Simulation summary

1. Be$_{2}$Mn (P6$_{3}$/mmc): PW91 D(E) averaged from about 0.4 eV below to about 0.4 eV above E$_{F}$ 0.626 states/eV per atom
2. ClNPt$_{2}$ (P4$_{2}$): r2SCAN D(E) averaged from about 0.4 eV below to about 0.4 eV above E$_{F}$ 0.572 states/eV per atom